Simulation summary

| formula | space group | system | theory | remark | result |
|---|---|---|---|---|---|
| Cu in place of one Si atom 5.0 Å below the Ni/Si-terminated NiSi(010) surface | - | axes b < a < c | BEEF-vdW on rescaled rev-vdW-DF2 geometries | the same calculation in rev-vdW-DF2 missed its lab check on pure metals | substitution energy (Cu taken from solid Cu, Si returned to solid Si) 1.18 eV |
| reaction Al(CH3CH(CH2)CH3)2(EtCp)* → Al(CH3CH(CH2)CH3)2* + (EtCp)* on Al/Ir-terminated IrAl(110) | - | - | r2SCAN+rVV10//rev-vdW-DF2 | the same calculation in rev-vdW-DF2 missed its lab check; no saddle was found on the path | energy of the proposed path's top above the adsorbed reactant 0.77 eV; energy of the proposed path's top relative to the gas-phase reactant -3.20 eV |
| ZrO2:Ti (Pca2₁, Ti on 6.25% of cation sites) | - | fully relaxed, one Zr30Ti2O64 special quasirandom structure (SQS), single-domain, x_1 along the long axis and x_3 along P, with P referenced to fluorite | r2SCAN | not checked against measurements | elastic constant C44 80 GPa; elastic constant C55 68 GPa; elastic constant C66 112 GPa |
| N at the Σ9 (114)[1-10] symmetric tilt grain boundary in fcc Cu | - | one solute atom per 1.08 nm² | r2SCAN | this method missed its lab check | segregation energy from an interstitial site in bulk Cu (negative if bound) (most stable site) -0.54 eV |
| HCOOH adsorbed on bare AlN(10-10) | - | coverage 1.08 per nm², intact | ωB97M-V//r2SCAN+rVV10 | not checked against measurements; at best metastable, as a reacted form is lower in r2SCAN+rVV10 | adsorption energy (negative if bound) -2.52 eV |
| SeF⁻ + H dissociation channel of electron attachment to an isolated SeHF molecule | - | - | r2SCAN-D4//ωB97X-D3(BJ) | not checked against measurements | thermochemical threshold energy at 0 K 0.85 eV |
| O-vacancy defect near the interface between Al2O3 and Ge(001) | - | interface 1: Al2O3/top Ge(001) face, depth into amorphous Al2O3: 3.5 Å, site coordination: 3 Al | HSE06 | one site in one model; one charge is only metastable; includes a wider rearrangement of the stack; not converged with the cell's size; a lower structure may be missing; this method missed its lab check | transition level above valence band of amorphous Al2O3 (+2/0) 3.77 eV; transition level below conduction band of amorphous Al2O3 (+2/0) 1.67 eV |
| amorphous In-Zn oxide (In:Zn = 1:1) | - | In atom (with a share of the trapped electrons; neighbours O at 2.06, 2.23, 2.24 and 2.26 Å; nearest metal Zn at 2.73 Å; 4.39 Å from the defect) at interstitial H (charge -1; as a hydroxyl; nearest metals Zn at 2.4 Å, Zn at 2.5 Å, In at 2.5 Å, In at 2.6 Å and In at 2.7 Å) | r2SCAN | not checked against measurements; a learned potential made the glass; it may ionize in a larger cell; metals trap two of the electrons, and in HSE06 such forms are almost never as stable as charge +1; includes a lasting rearrangement of the glass; without the cell's charged background, about 0.2 eV higher per unit of positive charge; with the core hole its sign may differ | initial-state In 1s binding-energy shift (relative to its element's mean in the defect-free film) -0.01 eV; initial-state In 1s binding-energy shift (relative to the same atom without the defect) 0.13 eV |
| gas-phase reaction Al(CH3)3 + Si(NH2)4 → Al(CH3)2(NH2) + Si(CH3)(NH2)3 | - | second reactant: a molecular model of an amino group; surface modeled: silicon nitride | transition-state theory with Eckart tunneling on PBE0-D3(BJ)//ωB97X-D3(BJ) | not checked against measurements | log10 of the rate constant in cm³ molecule⁻¹ s⁻¹ (100 °C, high-pressure limit) -19.7; log10 of the rate constant in cm³ molecule⁻¹ s⁻¹ (200 °C, high-pressure limit) -18.8; log10 of the rate constant in cm³ molecule⁻¹ s⁻¹ (300 °C, high-pressure limit) -18.2; log10 of the rate constant in cm³ molecule⁻¹ s⁻¹ (400 °C, high-pressure limit) -17.8 |
| bixbyite In2O3 | Ia-3 | S on O's site, neutral | r2SCAN + T-matrix and Boltzmann transport | this method missed its lab check | lattice thermal conductivity at 300 K (1e17 defects/cm³) 13.4 W/(m K); lattice thermal conductivity at 300 K (1e18 defects/cm³) 13.4 W/(m K); lattice thermal conductivity at 300 K (1e19 defects/cm³) 13.3 W/(m K); lattice thermal conductivity at 300 K (1e20 defects/cm³) 12.1 W/(m K); lattice thermal conductivity at 300 K (1e21 defects/cm³) 8.32 W/(m K) |
| Pd | #225 | H interstitial, global minimum before adding zero-point vibrational energy, hydrogen 4-coordinated by palladium | r2SCAN | run without spin, though r2SCAN would give the crystal moments | Bader charge of H -0.06 e; Bader volume of H 2.4 Å³ |
| Al2O3 in non-crystalline form | - | reaction Al-O + H2 → Al-H + H-O of one molecule with one Al-O bond, for one representative 1.83 Å Al–O bond, attacked Al coordinated by 5 O, leaving O by 3 Al, at 98° and 107° to the breaking bond | r2SCAN+rVV10 | barely checked against measurements; a learned potential made the glass; probably about 0.2 eV too low, to judge by coupled cluster on molecules; the search is unsure in glasses with a metal | transition-state energy (relative to the free gas and the empty glass) 2.59 eV |